DFT results

CoNiAl₂ (Pmma) / DFT (r2SCAN) / DOS within ~0.2 eV of E_F 0.533 states/eV per atom
Co₂PtCu₄ (Imm2), at the lattice parameters of Co₂PtNi₄ / hybrid DFT (HSE06) / total magnetic moment per atom 0.7 μB/atom
TaAu₃ (Pmmn) / vdW-DF2 / DOS within ~0.2 eV of E_F 0.439 states/eV per atom
C₂H₅F₆N₂As (P2₁/c) / PET-MAD-S 1.6+D3(BJ) (machine-learned potential) / V/N 10 Å³ per atom